DFT results

- Al solute at the fcc Cu Σ7 (321)[-111] STGB, with 1.05 solute atoms per square nanometre: r2SCAN (remark: this method missed its lab check) minimum segregation energy over all sites, relative to the most stable bulk Cu site (negative if bound) -0.13 eV